Computed values

Calculations on CdBe4Te5 (I-4m2) with r2SCAN with independent particles and HSE06's gap, at long wavelengths yield a static birefringence Δn (IPA) of 0.056 and an index of refraction n(λ → ∞) at the independent-particle level of 2.66.